Simulation summary

CuNCO in #11
functional: r2SCAN+D3(BJ)
theoretical Eg: 3.08 eV

Ti₄AlGeC₂ in #187
functional: HSE06 hybrid DFT
elastic constant C33: 321.4 GPa
elastic constant C44: 131.6 GPa
Poisson's ratio νH in the Hill approximation: 0.178
longitudinal sound speed in the polycrystalline material: 8.329 km s⁻¹
transverse sound velocity vt of the polycrystalline aggregate: 5.211 km s⁻¹
ΘD (elastic): 719.3 K

SrAlB₂O₆ in #148, pressurized to 6 GPa
functional: MACE-MPA-0 (machine-learned potential)
remark: doubtful: it relaxed to a cell whose proportions differ from the given one's by over 8%
volume: 10.8 A^3/atom

PbPtN in #131
functional: DFT-LDA
remark: without LO-TO splitting
highest Γ-point phonon frequency: 921 cm-1

ordered MgS₀.₅Se₀.₅ in #141
functional: DFT (PBEsol)
volume: 18.8 A^3/atom

ordered Ag₂ZnSn₀.₅Si₀.₅O₄ in #1
functional: r2SCAN meta-GGA
theoretical Eg: 0.48 eV

Ge₂H₆Cl₅SeTa in #36
functional: vdW-DF-cx
remark: doubtful: it includes the strain energy of another functional's geometry
E_form: -0.64 eV atom⁻¹

AgGaSe2 in P-4m2
functional: DFT (PBEsol)
configurational energy (I4̄2d ordering taken as zero): 32.15 meV per atom

Fe₂Co₃Ga in #164
functional: DFT (PBEsol)
net magnetic moment μ: 1.60 μB/atom

Fe₄Pt₅Ni in #123, pressurized to 1.5 GPa
functional: r2SCAN meta-GGA
density of electronic states g(E) within roughly 0.2 eV on either side of the Fermi level: 0.767 states/eV per atom
spin polarisation in the vicinity of the Fermi level: -62.06 %
largest on-site spin moment: 3.248 Bohr magnetons

Nb₂Co₈NiAl in #156
functional: TM
net magnetic moment μ: 0.56 μB/atom

Sb2SSe2 in C2/m, at 0.5 GPa
functional: DFT-LDA
CBM effective mass: 0.16 mₑ